First-principles data

amorphous SiO2 with 4.1 OH/nm², reaction O-H* + Ta(NMe2)5 → O-Ta(NMe2)4* + HNMe2 (Ta(NMe2)5 = pentakis(dimethylamido)tantalum), 1.45 nm² cell, gas at 10 Pa
functional: transition-state theory on rev-vdW-DF2//r²SCAN+rVV10
remark: this method missed its lab check on sticking probabilities; a lower path may exist; one patch of a glass that a learned potential made; the slab has a lower form
log10 of the net rate per site in s⁻¹ at 150 °C, ignoring competing reactions: 4.1
log10 of the net rate per site in s⁻¹ at 250 °C, ignoring competing reactions: 4.1
log10 of the net rate per site in s⁻¹ at 350 °C, ignoring competing reactions: 4.0
log10 of the net rate per site in s⁻¹ at 450 °C, ignoring competing reactions: 3.9

hydroxylated m-ZrO2(-111) with 4.5 bridging OH/nm², reaction O-H* + MoO2Cl2 → O-MoO2Cl* + HCl at a full inhibitor layer of bis(dimethylamino)dimethylsilane (bound by SiMe2(NMe2)2 + H* → SiC4H12N* + C2H7N; 2.3 per nm²), 1.33 nm² cell, gas at 10 Pa
functional: transition-state theory on r²SCAN+rVV10
remark: not checked against measurements; an unconfirmed saddle; other bonds change too; the reference layer relaxed to a lower form; with estimated vibrations
log10 of the net rate per site in s⁻¹ at 250 °C, ignoring competing reactions: -16.0
log10 of the net rate per site in s⁻¹ at 400 °C, ignoring competing reactions: -12.8
log10 of the net rate per site in s⁻¹ at 550 °C, ignoring competing reactions: -10.7

bare W(110), reaction [C4H7O]* + HfCl4 → Cl* + [C4H7O]HfCl3* at a full inhibitor layer of butanoic acid (bound by nPrCOOH → C4H7O* + O* + ½ H2; 4.0 per nm²), 1.48 nm² cell, gas at 10 Pa
functional: transition-state theory on r²SCAN+rVV10
remark: not checked against measurements; the product can fall back, so it assumes a further step that takes 1 s; with estimated vibrations
log10 of the net rate per site in s⁻¹ at 150 °C, ignoring competing reactions: -6.7
log10 of the net rate per site in s⁻¹ at 250 °C, ignoring competing reactions: -6.9
log10 of the net rate per site in s⁻¹ at 350 °C, ignoring competing reactions: -8.0

amorphous InGaZnO4 with 6.9 OH per nm², reaction C4H9S* → C4H8 + S* + H* at a full inhibitor layer of butanethiol (bound by BuSH + OH* → C4H9S* + H2O; 5.2 per nm²), 1.16 nm² cell
functional: transition-state theory on HSE06-D3(BJ)//r²SCAN+rVV10
remark: r2SCAN+rVV10 missed its lab check on layers' densities and losses; one patch of a glass that a learned potential made; other bonds change too; the loss may only thin the layer; the slab has a lower form; with estimated vibrations
log10 of the net rate per site in s⁻¹ at 150 °C, ignoring competing reactions: -11.8
log10 of the net rate per site in s⁻¹ at 250 °C, ignoring competing reactions: -7.1
log10 of the net rate per site in s⁻¹ at 350 °C, ignoring competing reactions: -3.8
log10 of the net rate per site in s⁻¹ at 450 °C, ignoring competing reactions: -1.5

amorphous HfO2 with 6.7 OH per nm², reaction [C2H3O2]* + Hf(MeCp)2Me2 → Me* + [C2H3O2]Hf(MeCp)2Me* (Hf(MeCp)2Me2 = dimethylbis(methylcyclopentadienyl)hafnium) at a full inhibitor layer of acetic acid (bound by AcOH + OH* → C2H3O2* + H2O; 6.7 per nm²), 1.19 nm² cell, gas at 10 Pa
functional: transition-state theory on r²SCAN+rVV10
remark: not checked against measurements; from a constrained structure, not a true saddle; one patch of a glass that a learned potential made; other bonds change too; the product can fall back, so it assumes a further step that takes 1 s; with estimated vibrations
log10 of the net rate per site in s⁻¹ at 150 °C, ignoring competing reactions: -27.3
log10 of the net rate per site in s⁻¹ at 250 °C, ignoring competing reactions: -25.2
log10 of the net rate per site in s⁻¹ at 350 °C, ignoring competing reactions: -23.8

non-crystalline Si3N4 with 4.3 surface NH2 and 4.3 surface NH per square nanometer, reaction N-H* + HfCp(NMe2)3 → N-Hf(C5H5)(NMe2)2* + HNMe2 (HfCp(NMe2)3 = (cyclopentadienyl)tris(dimethylamido)hafnium) at a full inhibitor layer of acetic acid (bound by AcOH + NH2* → C2H3O2* + NH3; 4.3 per nm²), 1.16 nm² cell, gas at 10 Pa
functional: transition-state theory on rev-vdW-DF2//r²SCAN+rVV10
remark: not checked against measurements; a spectator ligand has slipped on or left its metal; from a constrained structure, not a true saddle; its edge-sharing tetrahedra may be unusually reactive; one patch of a glass that a learned potential made; the slab has a lower form; with estimated vibrations
log10 of the net rate per site in s⁻¹ at 150 °C, ignoring competing reactions: -25.1
log10 of the net rate per site in s⁻¹ at 250 °C, ignoring competing reactions: -21.1
log10 of the net rate per site in s⁻¹ at 350 °C, ignoring competing reactions: -18.4

amorphous Al2O3 with 7.2 × 10¹⁴ F atoms/cm², reaction Ru(tmm)(CO)3 → Ru(tmm)(CO)2* + CO (Ru(tmm)(CO)3 = tricarbonyl(trimethylenemethane)ruthenium), 1.11 nm² cell, gas at 10 Pa
functional: transition-state theory on optB88-vdW//r²SCAN+rVV10
remark: r2SCAN+rVV10 missed its lab check on sticking probabilities; one patch of a glass that a learned potential made; the slab has a lower form
log10 of the net rate per site in s⁻¹ at 150 °C, ignoring competing reactions: -6.3
log10 of the net rate per site in s⁻¹ at 250 °C, ignoring competing reactions: -5.2
log10 of the net rate per site in s⁻¹ at 350 °C, ignoring competing reactions: -4.4
log10 of the net rate per site in s⁻¹ at 450 °C, ignoring competing reactions: -3.9

bare Cu(111) surface, reaction Ru(chd)(CO)3 → Ru(CO)3* + chd* (Ru(chd)(CO)3 = tricarbonyl(1,3-cyclohexadiene)ruthenium), 0.88 nm² cell, gas at 10 Pa
functional: transition-state theory on rev-vdW-DF2//r²SCAN+rVV10
remark: this method missed its lab check on sticking probabilities; a lower path may exist; a lower, reacted state exists; crowded by its periodic images; the product can fall back, so it assumes a further step that takes 1 s
log10 of the net rate per site in s⁻¹ at 150 °C, ignoring competing reactions: 0.5
log10 of the net rate per site in s⁻¹ at 250 °C, ignoring competing reactions: -2.1
log10 of the net rate per site in s⁻¹ at 350 °C, ignoring competing reactions: -3.8
log10 of the net rate per site in s⁻¹ at 450 °C, ignoring competing reactions: -5.0

bare TiN(100), reaction Mo(NMe2)4 → Mo(NMe2)3* + NMe2* (Mo(NMe2)4 = tetrakis(dimethylamido)molybdenum), 1.16 nm² cell, gas at 10 Pa
functional: transition-state theory on rev-vdW-DF2//r²SCAN+rVV10
remark: this method missed its lab check on sticking probabilities; a higher saddle may lie on the way; a structure isn't fully relaxed; crowded by its periodic images; the path was followed in a higher electronic state; the product can fall back, so it assumes a further step that takes 1 s; with estimated vibrations
log10 of the net rate per site in s⁻¹ at 150 °C, ignoring competing reactions: 0.7
log10 of the net rate per site in s⁻¹ at 250 °C, ignoring competing reactions: 0.3
log10 of the net rate per site in s⁻¹ at 350 °C, ignoring competing reactions: 0.0
log10 of the net rate per site in s⁻¹ at 450 °C, ignoring competing reactions: -1.6

bare Ru(0001) surface, reaction HfCp(NMe2)3 → C11H22HfN3* + H* (by C-H scission; HfCp(NMe2)3 = (cyclopentadienyl)tris(dimethylamido)hafnium) at a full inhibitor layer of diethyl sulfide (bound by Et2S → C2H5S* + C2H5*; 2.5 per nm²), less one molecule per cell,, 1.57 nm² cell, gas at 10 Pa
functional: transition-state theory on r²SCAN+rVV10
remark: not checked against measurements; assumes that the H is carried off; with estimated vibrations
log10 of the net rate per site in s⁻¹ at 150 °C, ignoring competing reactions: 4.1
log10 of the net rate per site in s⁻¹ at 250 °C, ignoring competing reactions: 4.1
log10 of the net rate per site in s⁻¹ at 350 °C, ignoring competing reactions: 3.4

bare Mo(110) surface, reaction MoO2Cl2 → MoO2Cl* + Cl* at a full inhibitor layer of trimethylamine (bound by NMe3 → C3H8N* + ½ H2; 3.3 per nm²), less one molecule per cell,, 1.54 nm² cell, gas at 10 Pa
functional: transition-state theory on r²SCAN+rVV10
remark: not checked against measurements; an unconfirmed saddle; its electronic state is in doubt; the product can fall back, so it assumes a further step that takes 1 s; with estimated vibrations
log10 of the net rate per site in s⁻¹ at 250 °C, ignoring competing reactions: 3.9
log10 of the net rate per site in s⁻¹ at 400 °C, ignoring competing reactions: 3.1
log10 of the net rate per site in s⁻¹ at 550 °C, ignoring competing reactions: 2.6

amorphous TiO2 with 4.1 OH per nm², reaction O-H* + Mo(PhEt)2 → O-Mo(PhEt)(PhEt·H)* (Mo(PhEt)2 = bis(ethylbenzene)molybdenum), 1.46 nm² cell, gas at 10 Pa
functional: transition-state theory on r²SCAN+rVV10
remark: this method missed its lab check on sticking probabilities; a lower path may exist; a spin crossing wasn't calculated; a structure isn't fully relaxed; an electron probably moves on adsorption; its electronic state is in doubt; one patch of a glass that a learned potential made; the adsorbed molecule is an ion; the path was followed in a higher electronic state; the product can fall back, so it assumes a further step that takes 1 s
log10 of the net rate per site in s⁻¹ at 150 °C, ignoring competing reactions: -5.4
log10 of the net rate per site in s⁻¹ at 250 °C, ignoring competing reactions: -4.6
log10 of the net rate per site in s⁻¹ at 350 °C, ignoring competing reactions: -5.6
log10 of the net rate per site in s⁻¹ at 450 °C, ignoring competing reactions: -7.0

a-Ta2O5 (4.7 OH/nm²) after the reaction O-H* + Ru(EtCp)2 → O-Ru(EtCp)* + EtCpH, reaction Ru(EtCp)* + H2 → RuH(EtCp)* + H* (with that H on an atom that held the fragment), 1.27 nm² cell, gas at 10 Pa
functional: transition-state theory on HSE06-D3(BJ)//r²SCAN+rVV10
remark: not checked against measurements; one patch of a glass that a learned potential made; the adsorbed molecule has a nearly broken bond; the product can fall back, so it assumes a further step that takes 1 s; the slab has a lower form
log10 of the net rate per site in s⁻¹ at 150 °C, ignoring competing reactions: -14.4
log10 of the net rate per site in s⁻¹ at 250 °C, ignoring competing reactions: -13.7
log10 of the net rate per site in s⁻¹ at 350 °C, ignoring competing reactions: -13.2
log10 of the net rate per site in s⁻¹ at 450 °C, ignoring competing reactions: -12.9